r²SCAN+rVV10 gives a surface Cu atom (bonded to 8 Cu, and to C and Al of the adsorbate; 0.1 Å above the adsorbate-free surface's top heavy atom) beside the adsorbed product of the step AlMe* → Al* + Me* (earlier: AlMe3 monomer dissociates at its bond to Me, then the fragment gives Me to the face) on bare (111)-oriented copper surface (surface coverage 1.14 nm⁻²) (remark: the product may have lower forms) a shortest Cu–Cu bond of 2.48 Å, a length of the longest copper–copper bond of 2.59 Å, a Cu–C bond length to the adsorbate of 2.24 Å and a Cu–Al bond length to the adsorbate of 2.54 Å.